## gaseous [InMe2(OH)]2
PBE0-D3(BJ) results
In-C bond length (central atom to ligand): 2.145 angstrom
In-O bond length (central atom to ligand): 2.180 angstrom
intrinsic atomic orbital (IAO) charge of the central In atom: 1.10 e
Q_Bader of the central In: 1.46 e
M–M distance, where M is the central atom: 3.351 angstrom